DFT results

| crystal | functional | remark | κ$_{AF}$(300 K) [W/(m·K)] | thermal diffusivity a (T = 300 K) [mm²/s] |
|---|---|---|---|---|
| amorphous Sb$_{17}$Se$_{32}$Te$_{51}$ | r2SCAN+rVV10 | a learned potential made the glass; this method failed its lab check; its conductivities tend to be low | 0.156 | 0.130 |